At the r2SCAN level, orthorhombic GaNiPr in #62 shows an absorption cross section per unit volume of a small sphere in water from 400 to 700 nm of 14 μm²/μm³ and an absorption cross section per unit volume of a small sphere in water from 700 to 1350 nm of 5.7 μm²/μm³.

At the r2SCAN level, orthorhombic InPd2 in #62 shows an absorption cross section per unit volume of a small sphere in water from 400 to 700 nm of 24 μm²/μm³ and an absorption cross section per unit volume of a small sphere in water from 700 to 1350 nm of 4.4 μm²/μm³.

According to r²SCAN+rVV10, orthorhombic La3BaSe4 in #65 has an absorption cross section per unit volume of a small sphere in water from 400 to 700 nm of 20 μm²/μm³ and an absorption cross section per unit volume of a small sphere in water from 700 to 1350 nm of 29 μm²/μm³.

According to r2SCAN, tetragonal Cu2SmGe2 in #139 has an absorption cross section per unit volume of a small sphere in water from 400 to 700 nm of 16 μm²/μm³ and an absorption cross section per unit volume of a small sphere in water from 700 to 1350 nm of 5.8 μm²/μm³.

At the r2SCAN level, GdRu2Ge2 in I4/mmm shows an absorption cross section per unit volume of a small sphere in water from 400 to 700 nm of 16 μm²/μm³ and an absorption cross section per unit volume of a small sphere in water from 700 to 1350 nm of 7.6 μm²/μm³.

According to r2SCAN, La2Ag5Zn12 in R-3m has an absorption cross section per unit volume of a small sphere in water from 400 to 700 nm of 20 μm²/μm³ and an absorption cross section per unit volume of a small sphere in water from 700 to 1350 nm of 3.8 μm²/μm³.

According to r2SCAN, orthorhombic Ni4Sr3Si4 in #71 has an absorption cross section per unit volume of a small sphere in water from 400 to 700 nm of 29 μm²/μm³ and an absorption cross section per unit volume of a small sphere in water from 700 to 1350 nm of 6.8 μm²/μm³.

At the r²SCAN+rVV10 level, La8P3SeS4 in R-3m shows an absorption cross section per unit volume of a small sphere in water from 400 to 700 nm of 10 μm²/μm³ and an absorption cross section per unit volume of a small sphere in water from 700 to 1350 nm of 31 μm²/μm³.

At the r²SCAN+rVV10 level, KU2Se6 in Immm shows an absorption cross section per unit volume of a small sphere in water from 400 to 700 nm of 15 μm²/μm³ and an absorption cross section per unit volume of a small sphere in water from 700 to 1350 nm of 4.3 μm²/μm³.

At the r2SCAN level, tetragonal PtNiLa2C in #123 shows an absorption cross section per unit volume of a small sphere in water from 400 to 700 nm of 19 μm²/μm³ and an absorption cross section per unit volume of a small sphere in water from 700 to 1350 nm of 7.2 μm²/μm³.

At the r2SCAN level, rhombohedral Cu2RuSc4 in #166 shows an absorption cross section per unit volume of a small sphere in water from 400 to 700 nm of 17 μm²/μm³ and an absorption cross section per unit volume of a small sphere in water from 700 to 1350 nm of 7.8 μm²/μm³.

According to r2SCAN, Ba3Pt2Zn3 in Cmcm has an absorption cross section per unit volume of a small sphere in water from 400 to 700 nm of 27 μm²/μm³ and an absorption cross section per unit volume of a small sphere in water from 700 to 1350 nm of 6.9 μm²/μm³.

At the r2SCAN level, tetragonal Pd3IrSc2Si4 in #115 shows an absorption cross section per unit volume of a small sphere in water from 400 to 700 nm of 15 μm²/μm³ and an absorption cross section per unit volume of a small sphere in water from 700 to 1350 nm of 6.4 μm²/μm³.

According to r2SCAN, tetragonal PtPd4Sc5 in #123 has an absorption cross section per unit volume of a small sphere in water from 400 to 700 nm of 32 μm²/μm³ and an absorption cross section per unit volume of a small sphere in water from 700 to 1350 nm of 6.0 μm²/μm³.

According to r2SCAN, orthorhombic trinickel boride in #63 has an absorption cross section per unit volume of a small sphere in water from 400 to 700 nm of 22 μm²/μm³ and an absorption cross section per unit volume of a small sphere in water from 700 to 1350 nm of 4.3 μm²/μm³.

At the r2SCAN level, Lu2Ru3Si5 in P4/mnc shows an absorption cross section per unit volume of a small sphere in water from 400 to 700 nm of 9.8 μm²/μm³ and an absorption cross section per unit volume of a small sphere in water from 700 to 1350 nm of 4.4 μm²/μm³.

At the r2SCAN level, orthorhombic SnNiLa2 in #62 shows an absorption cross section per unit volume of a small sphere in water from 400 to 700 nm of 17 μm²/μm³ and an absorption cross section per unit volume of a small sphere in water from 700 to 1350 nm of 5.2 μm²/μm³.

According to r2SCAN, tetragonal Pt2Ti2Mg in #127 has an absorption cross section per unit volume of a small sphere in water from 400 to 700 nm of 17 μm²/μm³ and an absorption cross section per unit volume of a small sphere in water from 700 to 1350 nm of 4.7 μm²/μm³.

At the r²SCAN+U+rVV10 level, cubic MnLi4Br6F in #216 shows an absorption cross section per unit volume of a small sphere in water from 400 to 700 nm of 3.7 μm²/μm³ and an absorption cross section per unit volume of a small sphere in water from 700 to 1350 nm of 9.2 μm²/μm³.

At the r2SCAN level, Zr3RhAu2Zn3 in P-62m shows an absorption cross section per unit volume of a small sphere in water from 400 to 700 nm of 13 μm²/μm³ and an absorption cross section per unit volume of a small sphere in water from 700 to 1350 nm of 6.5 μm²/μm³.

According to r2SCAN, tetragonal ZnIr3La2P4 in #115 has an absorption cross section per unit volume of a small sphere in water from 400 to 700 nm of 15 μm²/μm³ and an absorption cross section per unit volume of a small sphere in water from 700 to 1350 nm of 8.4 μm²/μm³.

At the r²SCAN+rVV10 level, tetragonal Bi4Au3CaBa2 in #115 shows an absorption cross section per unit volume of a small sphere in water from 400 to 700 nm of 15 μm²/μm³ and an absorption cross section per unit volume of a small sphere in water from 700 to 1350 nm of 7.4 μm²/μm³.

At the r2SCAN level, Mg15Si in P-6m2 shows an absorption cross section per unit volume of a small sphere in water from 400 to 700 nm of 5.5 μm²/μm³ and an absorption cross section per unit volume of a small sphere in water from 700 to 1350 nm of 1.4 μm²/μm³.

At the r2SCAN level, tetragonal distrontium rhodate in #139 shows an absorption cross section per unit volume of a small sphere in water from 400 to 700 nm of 13 μm²/μm³ and an absorption cross section per unit volume of a small sphere in water from 700 to 1350 nm of 15 μm²/μm³.

According to r2SCAN, cubic AlAuMgSc in #216 has an absorption cross section per unit volume of a small sphere in water from 400 to 700 nm of 17 μm²/μm³ and an absorption cross section per unit volume of a small sphere in water from 700 to 1350 nm of 6.2 μm²/μm³.

According to r2SCAN, orthorhombic CoCrMo in #74 has an absorption cross section per unit volume of a small sphere in water from 400 to 700 nm of 8.2 μm²/μm³ and an absorption cross section per unit volume of a small sphere in water from 700 to 1350 nm of 2.6 μm²/μm³.

According to r2SCAN, tetragonal Al5NiCa in #123 has an absorption cross section per unit volume of a small sphere in water from 400 to 700 nm of 12 μm²/μm³ and an absorption cross section per unit volume of a small sphere in water from 700 to 1350 nm of 5.0 μm²/μm³.

According to r2SCAN, orthorhombic Zn7Cu2Pt2 in #44 has an absorption cross section per unit volume of a small sphere in water from 400 to 700 nm of 19 μm²/μm³ and an absorption cross section per unit volume of a small sphere in water from 700 to 1350 nm of 4.0 μm²/μm³.

According to r2SCAN, Hf3Zr3ZnSb2 in P-62m has an absorption cross section per unit volume of a small sphere in water from 400 to 700 nm of 15 μm²/μm³ and an absorption cross section per unit volume of a small sphere in water from 700 to 1350 nm of 4.4 μm²/μm³.

According to r2SCAN, Sr2Zn4GaAl3 in P-4m2 has an absorption cross section per unit volume of a small sphere in water from 400 to 700 nm of 16 μm²/μm³ and an absorption cross section per unit volume of a small sphere in water from 700 to 1350 nm of 7.1 μm²/μm³.

According to r²SCAN+rVV10, La3MgN in Pm-3m has an absorption cross section per unit volume of a small sphere in water from 400 to 700 nm of 28 μm²/μm³ and an absorption cross section per unit volume of a small sphere in water from 700 to 1350 nm of 7.4 μm²/μm³.

According to r2SCAN, tetragonal Mo8Nb in #139 has an absorption cross section per unit volume of a small sphere in water from 400 to 700 nm of 9.4 μm²/μm³ and an absorption cross section per unit volume of a small sphere in water from 700 to 1350 nm of 4.1 μm²/μm³.